[v2-sregTM] CrPd14Ga in P4/mmm: density of states N(E) averaged over approximately EF ± 0.4 eV = 1.245 states/eV per atom, spin polarisation in the vicinity of the Fermi level = 16.17 %, maximum local spin moment = 3.054 μB
[r2SCAN] BiInO3 (bismuth indate) in Pna21, (100)-oriented surface, thickness t = 11.9 Å: ionisation energy = 6.26 eV